Calculated properties

## hexagonal iridium trioxide(10-11) surface (P6322), half a layer of O termination above O, O and Ir
r2SCAN results
O surface-atom displacement along the outward normal, referenced to the slab center: 0.01 Å